HSE06 hybrid DFT gives interstitial O near the interface of amorphous HfO2 on amorphous In3GaZn2O8 (1.0 Å into the amorphous HfO2 from interface 1, bonded to 2 Hf + 1 O + 1 Zn at charge +2, bonded to 1 Hf + 1 In + 1 Zn at charge -2) (remark: one site in one model; this method missed its lab check) a Fermi contact coupling of 17O at the atom carrying the most spin, charge state +1 of -52.8 MHz.
HSE06 hybrid DFT gives a Si dangling bond (backed by three O) with added O near the interface of SiO2 on Si(110) (4.3 Å into the amorphous SiO2 from interface 2) (remark: one site in one model; this method missed its lab check) a Fermi contact coupling of 17O at the atom carrying the most spin, charge state 0 of -36.3 MHz.
HSE06 hybrid DFT predicts that Zn on Hf's site near the interface of amorphous HfO2 on amorphous InGa3Zn2O8 (5.6 Å into the amorphous HfO2 from interface 2, at a site bonded to 7 O) (remark: one site in one model; this method missed its lab check) has a Fermi contact coupling of 17O at the atom carrying the most spin, charge state -1 of -57.4 MHz.
HSE06 hybrid DFT predicts that Al on Ga's site near the interface of amorphous Al2O3 on amorphous InGaZnO4 (1.1 Å into the amorphous InGaZnO4 from interface 1, at a site bonded to 4 O) (remark: one site in one model; this method missed its lab check) has a Fermi contact coupling of 17O at the atom carrying the most spin, charge state +1 of -51.9 MHz.